Simulation summary

V4Al3 (space group I4/mmm, #139); DFT-LDA; density of states within about 0.2 eV of the Fermi energy: 0.641 states/eV per atom
MnRuCoSn (space group F-43m, #216), (110) surface, 6.4 Å thin film; N12; density of states within about 0.2 eV of the Fermi energy: 1.047 states/eV per atom; degree of spin polarisation around EF: 1.54 %; max. atomic spin moment ms: 3.311 Bohr magnetons
Sc5RhAg4 (space group P4/mmm), (101) surface, 9.7 Å film; DFT (PBEsol); density of states within about 0.2 eV of the Fermi energy: 1.009 states/eV per atom
Hf3RuPd2 (space group P4/mmm, #123), (110) surface, 6.8 Å thin film; r2SCAN meta-GGA; density of states within about 0.2 eV of the Fermi energy: 0.744 states/eV per atom